DFT results

At the HSE06 on r2SCAN geometries level, an O atom (bonded to 1 In, 1 Ga and 2 Zn; 3.77 Å from the defect) at an O vacancy holding one H (charge -1; as H on metal; the missing O was bonded to 1 In, 1 Ga and 2 Zn; nearest metals Ga at 1.9 Å, In at 2.2 Å, Zn at 2.2 Å, Zn at 2.7 Å and Zn at 3.6 Å) in amorphous InGaZnO4 (cooled at 270 K/ps) (remark: such values missed their lab check; a learned potential made the glass; it may ionize in a larger cell; metals trap two of the electrons, and in HSE06 such forms are almost never as stable as charge +1) shows a ¹⁷O quadrupolar coupling constant C_Q of -2.63 MHz.
According to r²SCAN, an O vacancy holding one H (charge 0; as H on metal; the missing O was bonded to 3 Ga; nearest metals Ga at 1.8 Å, Ga at 1.8 Å, Ga at 2.0 Å, Ga at 3.5 Å and Zn at 3.5 Å) in amorphous phase of In-Ga-Zn-O with 1:3:2 cation stoichiometry (remark: not checked against measurements; a learned potential made the glass; it may ionize in a larger cell; this form is never the stable one in HSE06) has a standard deviation of the complete electron paramagnetic resonance line shape from hyperfine coupling to indium, gallium and hydrogen nuclei of 78.3 mT, a standard deviation of the full EPR spectrum due to In, Ga and H hyperfine splittings excluding the largest-contributing nucleus of 49.9 mT and a participation ratio P of the spin distribution (~170-atom cell, whole cell = 1) of 0.054.
At the GGA-PBEsol level, Au_6 cluster on the clean TiN(100) surface (unreacted on the surface) (remark: the same calculation in r2SCAN+rVV10 missed its lab check; a larger cell may hold a lower, longer shape) shows an energy of the heaped or upright form less the flat-lying form of 0.72 eV.
According to ωB97M-V//PBE0-D3(BJ), gaseous P(NMe2)2 has a ground-state spin multiplicity of 2.
At the transition-state theory on optB88-vdW//r2SCAN+rVV10 level, tricarbonyl(trimethylenemethane)ruthenium adsorbed on a full inhibitor layer of trimethoxy(propyl)silane (bound by Si(nPr)(OMe)3 + H* → SiC5H13O2* + CH4O; 2.3 per nm²), less one molecule per cell, on hydroxylated m-ZrO₂(1̄11) surface (4.5 bridging OH/nm²) (1.33 nm² surface unit cell) (remark: not checked against measurements; with estimated vibrations) shows a molecular desorption activation energy from the local Arrhenius slope at 250 °C of 1.19 eV, a log10(k_des/s⁻¹) for molecular desorption at 150 °C of 2.7, a log10(k_des/s⁻¹) for molecular desorption at 250 °C of 5.4 and a log10(k_des/s⁻¹) for molecular desorption at 350 °C of 7.2.
At the DD-RSH-CAM level, the point defect Ptᵢ in 3C-silicon carbide [F4̄3m] shows a shortest Pt–C bond length, q = +2 of 1.85 Å, a shortest Pt–C bond length, q = +1 of 1.96 Å and a shortest Pt–C bond length, q = 0 of 1.99 Å.
At the r2SCAN on HSE06 geometries level, the point defect Y_{Si} in β-silicon nitride [P6₃/m] (charge -2, spin 1/2, about Cs symmetry, nucleus: Si with 4 N at 1.71 to 1.74 Å, 4.63 Å from the atom with the most spin) (remark: this charge is never the stable one) shows a local spin population from Voronoi analysis of 0.029 electrons.
According to r2SCAN+rVV10//rev-vdW-DF2, the surface reaction AlH₃F(ads) + RuOF₃(ads) → RuHOF₃(ads) + AlH₂F(ads) on Ru(0001) (remark: the same calculation in rev-vdW-DF2 missed its lab check; the path may rise further; only an estimate, as no saddle converged) has a transition-state energy relative to the separately adsorbed reactants of 1.02 eV.
According to r2SCAN+rVV10, AlMe3 adsorbed on hydroxylated α-Al2O3(1-102), with 4.1 terminal OH and 4.1 bridging OH per nm² (molecular adsorbate, areal density 0.82 nm⁻²) (remark: at best metastable, as a reacted form is lower in r2SCAN+rVV10) has a total Bader charge summed over the adsorbate atoms, net of nuclear charge of 0.03 e and a vacuum-level change caused by the adsorbate of 0.50 eV.
According to PBE0-D3(BJ)//ωB97X-D3(BJ), the gas-phase dissociative ionization e⁻ + GeH3(OiPr) → GeH2(OiPr) + H⁺ + 2 e⁻ (remark: not checked against measurements) has a 0 K thermochemical threshold energy of 16.98 eV.
At the PBE0-D3(BJ)//ωB97X-D3(BJ) level, electron-impact cracking of SeCl₃ gas to SeCl₂⁺ + Cl + 2e⁻ (remark: not checked against measurements) shows a 0 K thermochemical threshold energy of 10.42 eV.
According to ωB97M-V/SMD//B3LYP-D4 with 12 explicit outer waters, the solution-phase equilibrium C₂H₃O₂⁻ + [Fe(H₂O)₆]²⁺ ⇌ [Fe(C₂H₃O₂)(H₂O)₅]⁺ + H₂O (solvent: water) (ligand, in any protonation state: acetate) (remark: this method missed its lab check; the method's mean absolute error on like measurements is 1.8 log units) has a log10 of the association constant at 25 °C of 2.7 and a ΔrG⦵(25 °C) of -15.1 kJ mol⁻¹.
According to transition-state theory on r2SCAN+rVV10, one Ar atom in PSG with a cation fraction P/(P + Si) of 1/9 (model Si₃₂P₄O₇₄) (single-cell bottleneck in a ring containing 9 silicon and 9 oxygen atoms, center-to-nearest-atom distance 1.56 Å in the pristine glass, closest approach 2.63 Å between Ar and O) (remark: not checked against measurements; the glass is a bond-switching model; uncertain by an order of magnitude or more; a real film may be far more permeable) has a log10(P in mol/m/s/Pa) for the given cell, dilute-gas regime, 25 °C of -39.4, a log10(P in mol/m/s/Pa) for the given cell, dilute-gas regime, 200 °C of -30.0, a log10(P in mol/m/s/Pa) for the given cell, dilute-gas regime, 400 °C of -25.3 and a log10(P in mol/m/s/Pa) for the given cell, dilute-gas regime, 900 °C of -20.5.
At the r2SCAN+rVV10//rev-vdW-DF2 level, Co(Me-amd)2 adsorbed on Si-terminated CoSi2(111) (Me-amd: N,N'-dimethylacetamidinate) (remark: the same calculation in rev-vdW-DF2 missed its lab check; may be bound too weakly, as this method favours another spin) shows an adsorption energy E_ads (negative = bound) of -4.21 eV and a formation energy referenced to solid Co and gas-phase CH₄, NH₃ and H₂ of 7.63 eV.
According to transition-state theory on optB88-vdW//r2SCAN+rVV10, the reaction O-H* + MoO2Cl2 → O-MoO2Cl* + HCl at a full inhibitor layer of methanesulfonic acid (bound by MeSO3H + OH* → CH3SO3* + H2O; 3.4 per nm²) on non-crystalline SiO₂ with 4.1 surface OH groups per square nanometer (surface cell area 1.45 nm², p = 10 Pa) (remark: not checked against measurements; one patch of a glass that a learned potential made; the slab has a lower form; with estimated vibrations) has a lg(k/s⁻¹) for the reaction starting from the adsorbed state, 400 °C of -2.8.
At the r2SCAN on r2SCAN+rVV10 geometries level, a C atom (bonded to H and 2 C, and to 2 Mo of the surface) of intact adsorbed aniline on pristine molybdenum (110) substrate (adsorbate coverage of 0.89 per nm²) shows a ground-state q_Bader(C) of -0.27 e, a net Bader charge of the core-ionized carbon atom, core-hole charge included of -1.22 e and an adsorbate's uptake of Bader electrons in response to core ionisation (overstates the charge transfer) of 0.82.
At the r²SCAN level, YNiAl [P6̄2m] (r²SCAN geometry) shows an areal ballistic conductance for transport normal to the (0001) plane of 0.773 ×10¹⁵ S/m², an areal ballistic conductance for transport normal to the (101̄0) plane of 0.446 ×10¹⁵ S/m², an areal ballistic conductance for transport normal to the (112̄0) plane of 0.453 ×10¹⁵ S/m² and an areal ballistic conductance for transport normal to the (101̄1) plane of 0.734 ×10¹⁵ S/m².
According to a collision-limit estimate on r2SCAN-D4//PBE0-D3(BJ), the gas-phase reaction B(CF3)3 → B(CF3)2 + CF3 (remark: not checked against measurements) has an upper-limit estimate of log10(k∞ / s⁻¹) at T = 200 °C of -22.8, an upper-limit estimate of log10(k∞ / s⁻¹) at T = 300 °C of -15.3 and an upper-limit estimate of log10(k∞ / s⁻¹) at T = 400 °C of -10.1.
At the unimolecular rate theory on PBE0-D3(BJ) level, gaseous Ti(N(CH3)2)4 (10 Pa in N₂ diluent (100 Pa)) (remark: the same calculation in ωB97M-V missed its lab check on main-group rates) shows a log10 of the summed rate of all one-step unimolecular decomposition pathways in s⁻¹ at 100 °C of -9.5, a log10 of the summed rate of all one-step unimolecular decomposition pathways in s⁻¹ at 200 °C of -3.4, a log10 of the summed rate of all one-step unimolecular decomposition pathways in s⁻¹ at 300 °C of 0.4, a log10 of the summed rate of all one-step unimolecular decomposition pathways in s⁻¹ at 400 °C of 2.3 and a temperature at which the total single-step unimolecular decomposition rate constant reaches 0.01 s⁻¹ of 230 °C.
At the LDA level, perovskite SrTiO₃:In,Ta (1 In_Ti + 1 Ta_Ti per 8 f.u.) (zero-stress geometry with Cm symmetry, lowest-energy atomic arrangement found, axes chosen so that apc ≤ bpc ≤ cpc) (remark: not checked against measurements; functionals give different space groups) shows a cell length a of 3.893 Å, a b lattice parameter of 3.899 Å, a c of 3.899 Å, a volume per f.u. of 59.18 Å³, an average cation–anion–cation bond angle between linked octahedra of 166.5 degrees and a maximum absolute deviation of the lattice angles α, β, γ from 90° of 0.3 degrees.
At the PBE0-D3(BJ)//ωB97X-D3(BJ) level, gaseous AgBr (name: silver monobromide) (remark: includes a large, rough spin-orbit shift) shows a VIE of 9.37 eV.
According to r²SCAN, wurtzite AlN alloyed with Ca and Ti at 8.33% and 8.33% of the cation sites, respectively ((0001) film, equibiaxial strain -2%, one SQS realization (Al₄₀Ca₄Ti₄N₄₈), single polarization domain) (remark: the same calculation in r2SCAN+rVV10 missed its lab check) has an effective d33 of a film clamped by its substrate, along the film normal of 3.46 pm/V.
At the rev-vdW-DF2 level, AlH2(EtCp) adsorbed on Al-terminated RuAl(100) shows an adsorption-induced change in zero-point energy of 0.06 eV, a q_Bader(ads) of -0.47 e, a ΔWF on adsorption, 1.07 nm² per adsorbate of -0.03 eV and a highest adsorbate normal-mode frequency (harmonic approximation) of 3120 cm⁻¹.
According to rev-vdW-DF2, CF4 adsorbed on Ir(111), with a quarter layer of O in fcc hollows (2×2) (coverage 0.98 per nm², intact) (remark: not checked against measurements) has an adsorption energy (negative if bound) of -0.19 eV.
At the PBEsol on r2SCAN+rVV10 geometries level, a wurtzite Al₀.₆₇Sc₀.₃₃N(0001) film sandwiched between two Cu(111) electrodes under short-circuit boundary conditions (8-cation-layer monodomain film, zigzag-chain ordering of the minority cation, abrupt interfaces, face-centered cubic copper strained to match) (remark: the same calculation in r2SCAN+rVV10 missed its lab check; includes any change in the interface's bonding) shows a change in electron barrier height on polarisation reversal (pointing away from the electrode minus towards it) of 0.26 eV.
At the DD-PBE0 level, interstitial O in a non-crystalline In-Ga-Zn mixed oxide (In:Ga:Zn = 2:1:1 by moles of metal) (at a site where it rests at charge 0 as a peroxide ion, with O bonded to In at 2.19 Å, In at 2.19 Å, and O bonded to Zn at 1.94 Å, Zn at 2.04 Å) (remark: a learned potential made the glass; not checked against measurements, and a related check on crystals missed; a single hole may be bound too weakly; one site in one model) shows an effective Hubbard correlation energy U of the defect of -1.17 eV.
According to transition-state theory on optB88-vdW//r2SCAN+rVV10, the reaction O-H* + Ru(EtCp)2 → O-Ru(EtCp)* + EtCpH (Ru(EtCp)2 = bis(ethylcyclopentadienyl)ruthenium) on amorphous Si₂N₂O surface model with NH₂, OH and NH groups at respective areal densities of 1.7, 3.4 and 3.4 nm⁻² (surface cell area 1.18 nm², p = 10 Pa) (remark: r2SCAN+rVV10 missed its lab check on sticking probabilities; its edge-sharing tetrahedra may be unusually reactive; one patch of a glass that a learned potential made; the slab has a lower form) has a lg(k/s⁻¹) for the reaction starting from the adsorbed state, 250 °C of -6.2.
At the r2SCAN ΔSCF on r2SCAN+rVV10 geometries level, a surface Ge atom (bonded to H and 2 Ge, and to Hf of the adsorbate; 0.2 Å above the adsorbate-free surface's top heavy atom) beside reacted Hf(OMe)4 (inserted into a surface Ge-Si bond) on Si₀.₅Ge₀.₅(100)-(2×1) slab whose dimer atoms each carry one H (adsorbate coverage of 0.82 per nm²) (remark: its lab check passed, but had no case like this; one random arrangement of the alloy; a 3p hole stands in for the 3d one; other products may be lower) shows a Ge 3d5/2 core-level binding energy (CLBE, from the surface's pre-adsorption vacuum level, aligned to one measured peak) of 33.24 eV, a Ge 3d5/2 relative binding energy (substrate line set to zero) of -0.40 eV, an initial-state contribution to the Ge 3d5/2 core-level shift relative to the substrate peak of -0.60 eV and a relaxation contribution to the Ge 3d5/2 chemical shift with respect to the substrate peak of 0.20 eV.
According to HSE06, the Hᵢ–P_{N} complex in hexagonal gallium nitride (charge 0, spin 1/2, about Cs symmetry, nucleus: Ga with 3 N at 1.93 Å and 1 P at 2.22 Å, 2.51 Å from the atom with the most spin, mean of 2 alike) (remark: this charge is never the stable one) has a ⁶⁹Ga quadrupole coupling constant of 4.77 MHz, a η_EFG of 0.37, a local spin population from Voronoi analysis of 0.018 electrons, a local s-channel spin population (PAW-sphere projection) of 0.006 electrons and a PAW-sphere p spin population of the atom of 0.011 electrons.
At the scalar-relativistic PBE0 level, an isolated neutral Cr–Bi atom pair (lowest-energy state found, with respect to the isolated atoms) (remark: not checked against measurements) shows an interatomic potential energy U(r) at r = 0.3 Å of 10987.4 eV, an interatomic potential energy U(r) at r = 0.35 Å of 7284.7 eV, an interatomic potential energy U(r) at r = 0.4 Å of 4979.9 eV, an interatomic potential energy U(r) at r = 0.45 Å of 3529.2 eV, an interatomic potential energy U(r) at r = 0.5 Å of 2569.1 eV and an interatomic potential energy U(r) at r = 0.6 Å of 1407.1 eV.
At the one-shot HSE06 on r2SCAN+rVV10 orbitals and geometries level, a freestanding (100)-oriented cubic Fm-3m HfO₂ thin film with a thickness of 8 cation layers (both faces clean, not allowed to lower its symmetry) (remark: not checked against measurements) shows an energy of the parent bulk crystal relative to the bulk monoclinic (P21/c) phase of 238.1 meV per cation.
According to r2SCAN with semicore states, a Ga atom (bonded to 4 O at 1.79 to 1.90 Å) (the lower in coupling of 2 such) in amorphous phase of In-Ga-Zn-O with 3:1:1 cation stoichiometry (defect-free, melt-quenched sample 4) (remark: such values missed their lab check; a learned potential made the glass) has a ⁷¹Ga quadrupole coupling C_Q (eQV_zz/h) of 18.8 MHz.